{"formula": "Ta4V4AlSn3", "sg": "P2/m", "xc": "r2SCAN", "theoretical density [g cm⁻³]": 10.75, "mean nearest-neighbour distance [Å]": 2.696, "lattice parameter a [Å]": 5.445, "cell parameter along the b axis [Å]": 5.072, "unit-cell edge length c [Å]": 7.333, "angle β between the conventional lattice vectors a and c [deg]": 90.72}
{"formula": "Ga5RhSc", "sg": "P4/mmm", "xc": "r2SCAN", "theoretical density [g cm⁻³]": 7.016, "mean nearest-neighbour distance [Å]": 2.611, "lattice parameter a [Å]": 4.207, "unit-cell edge length c [Å]": 6.639, "mean distance between the rhodium site and the 8 closest atoms [Å]": 2.507}